First-principles data

Formula & Symmetry & Theory & Mass density [g/cm^3] & ΔE vs. competing phases [meV/atom] & Cohesive energy of the solid [eV atom⁻¹] & Fermi-level density of states [per eV per atom] \\
\hline
hafnium niobium telluride (HfNb₂Te₂) & P4/mmm, tetragonal & r2SCAN+rVV10 & 8.85 & 50 & 5.59 & 0.45 \\